When murdochite-type Ni6MnO8 (Fm-3m, no. 225) (start: r²SCAN) is calculated with spin-polarised G₀W₀@r²SCAN (with PBEsol+U's spin-orbit coupling added), the Eg (r²SCAN+G₀W₀+SOC) is 2.79 eV, the exchange splitting of the conduction band edge from G0W0 on top of r2SCAN including spin-orbit coupling is 0.47 eV and the spin-orbit-corrected offset of the lowest empty d level above EC in single-shot GW starting from r2SCAN is 0.00 eV.

When CaVO2 (R-3m) (start: r²SCAN) is calculated with spin-polarised G₀W₀@r²SCAN (with PBEsol+U's spin-orbit coupling added), the Eg (r²SCAN+G₀W₀+SOC) is 2.87 eV, the exchange splitting of the conduction band edge from G0W0 on top of r2SCAN including spin-orbit coupling is 0.00 eV and the spin-orbit-corrected offset of the lowest empty d level above EC in single-shot GW starting from r2SCAN is 0.06 eV.

When MgFeGaO4 (Imma, no. 74) (start: r²SCAN) is calculated with spin-polarised G₀W₀@r²SCAN (with r²SCAN+U's spin-orbit coupling added), the Eg (r²SCAN+G₀W₀+SOC) is 3.34 eV, the exchange splitting of the conduction band edge from G0W0 on top of r2SCAN including spin-orbit coupling is 0.00 eV and the spin-orbit-corrected offset of the lowest empty d level above EC in single-shot GW starting from r2SCAN is 0.00 eV.

When rocksalt nickelous oxide (start: r²SCAN) is calculated with spin-polarised G₀W₀@r²SCAN (with r²SCAN+U's spin-orbit coupling added), the Eg (r²SCAN+G₀W₀+SOC) is 3.65 eV, the exchange splitting of the conduction band edge from G0W0 on top of r2SCAN including spin-orbit coupling is 0.00 eV and the spin-orbit-corrected offset of the lowest empty d level above EC in single-shot GW starting from r2SCAN is 0.23 eV.